First-principles data

formula & case & theory & remark & q(E$_{F}$ = E$_{VBM}$), a-Hf$_{0.5}$Zr$_{0.5}$O$_{2}$ [e] & stable defect charge for the Fermi level at the bottom of the conduction band of amorphous Hf$_{0.5}$Zr$_{0.5}$O$_{2}$ [e] \\
\hline
vacant O site near the boundary between non-crystalline Hf$_{0.5}$Zr$_{0.5}$O$_{2}$ and non-crystalline SiO$_{2}$ & 3-coordinated site (all Zr) in amorphous Hf$_{0.5}$Zr$_{0.5}$O$_{2}$, 5.6 Å away from interface 1 & TASK & one site in one model; shallow levels aren't counted; a lower structure may be missing & 2 & -2 \\